Computed values

Q: What does DFT (PBEsol) give for CaAl2S4 (space group Cccm)?
A: The G_VRH is 26.40 GPa, the Young's modulus E in the Hill approximation is 66.11 GPa, the ν_H is 0.252, the longitudinal wave velocity of the polycrystalline aggregate is 5.659 km s⁻¹ and the polycrystalline transverse sound velocity is 3.257 km s⁻¹.

Q: What does DFT (PBEsol) give for PdNiSb (space group F-43m)?
A: The resistivity ρ at 300 K is 10 μΩ·cm.

Task: estimate the hybrid DFT (HSE06) result for CuAl2-type Ta2Ni (space group I4/mcm) (+3% biaxial strain in the (001) plane) (remark: without LO-TO splitting).
Answer: highest optical phonon frequency at Γ 363 cm-1

Q: What does DFT (PBEsol) give for ScTaAg8 (space group P4/m)?
A: The V/N is 17 Å3/atom.

Task: estimate the MGGAC result for YSO (space group Cmce).
Answer: calculated energy gap 2.0 eV

Q: What does DFT (r2SCAN) give for Sr2Co3Ge (space group R-3m) (remark: doubtful: it relaxed to a cell whose proportions differ from the given one's by over 8%)?
A: The density of electronic states g(E) within roughly 0.2 eV on either side of the Fermi level is 0.595 states/eV per atom, the near-E_F spin polarization is -71.62 %, the G_VRH is 21.39 GPa, the Young's modulus E in the Hill approximation is 57.34 GPa, the elastic constant C11 is 126.7 GPa and the elastic constant C12 is 49.98 GPa.

Task: estimate the hybrid DFT (HSE06) result for K3ScCl6 (space group R-3) (remark: without LO-TO splitting).
Answer: highest optical phonon frequency at Γ 282 cm-1

Q: What does DFT (r2SCAN) give for NaMgTlF4 (space group I4mm)?
A: The lowest optical phonon frequency at Γ (imaginary shown as negative) is 32.71 cm-1, the direction-averaged optical dielectric constant is 2.533, the long-wavelength refractive index n_∞ averaged over polarisation directions is 1.591 and the birefringence (n_e − n_o) is -0.070.

Task: estimate the DFT (r2SCAN) result for VMoN (space group P31m) (same cell size and shape as TiMoN) (remark: doubtful).
Answer: ρ_ph(300 K) in the ab plane 111.8 μΩ·cm, c-axis electron-phonon resistivity at 300 K 78.38 μΩ·cm, electron-phonon interaction constant lambda 1.052 and electron mean free path (EMFP) at 300 K 1.351 nm

Q: What does DFT (PBEsol) give for Ca2TeF2 (space group I4/mmm)?
A: The Debye temperature derived from elastic moduli is 334.3 K.

Q: What does DFT (r2SCAN) give for BaNiSnGe2 (space group I4mm)?
A: The ρλ along the c-axis is 22.87 10⁻¹⁶ Ω m².

Task: estimate the LAK result for Cs4Au2SbP (space group Amm2).
Answer: formation energy -0.7 eV atom⁻¹

Q: What does r2SCAN+SOC give for PtAu2 (space group C2/m) (+2.4% uniaxial strain along [100]) (remark: doubtful)?
A: The ΔE vs. the undeformed cell is 1.770 meV atom⁻¹.

Q: What does MGGAC give for In3AlAs2Bi2 (space group Fmm2) (same cell size and shape as In3AlAs2Sb2)?
A: The calculated energy gap is 0.4 eV.

Task: estimate the DFT (PBEsol) result for B4PAs2Sb (space group R3m) ((11-20) plane strained biaxially by -0.5%).
Answer: ΔE vs. the undeformed cell 0.758 meV atom⁻¹ and mean in-plane stress σ_∥ (positive = tensile) -1.739 GPa

Q: What does hybrid DFT (HSE06) give for TiLi2 (space group P6/mmm) (remark: without LO-TO splitting)?
A: The highest optical phonon frequency at Γ is 382 cm-1.